Computed values

Q: What does RPBE on rescaled r2SCAN geometries give for cleavage along a (001) plane doped with Ir at Mo sites in MoSi$_{2}$ [I4/mmm, No. 139] (C11b structure, 2.44 Ir per nm² or 1 per 4 primitive cells of the plane, charge-neutral cell, cleaved between atomic planes 1.33 Å apart, Si-terminated on both sides) (remark: not checked against measurements)?
A: The change in the rigid work of separation per Ir atom (from the pure crystal's) is -1.21 eV, the peak traction (in rigid separation, estimated at r2SCAN's peak opening) is 30.1 GPa and the relative change in the peak traction (from the pure crystal's, estimated at r2SCAN's peak opening) is -6.4 %.